crystal	symmetry	case	method	result
nickel cobalt selenide NiCo2Se4	I4_1/amd	phosphorus on the selenium site, substitution level 1/16	r2SCAN+rVV10+SOC	density of states within about 0.4 eV of the Fermi energy 0.555 states/eV per atom
ordered Mg4.5Cd0.5Au3	P-6	near configuration	PBEsol	density of states within about 0.4 eV of the Fermi energy 0.325 states/eV per atom; E_int of the pair (< 0 for attraction) 0.089 eV